TiWO5 (Pmn21), (100) surface, 9.5 Å film; HSEsol; electron affinity (EA) 5.3 eV
ordered Cd0.5Hg0.5Se0.5Te0.5 (R3m, no. 160), (11-20) surface plane, 8.9 Å film; DFT-PBEsol; electron affinity (EA) 4.5 eV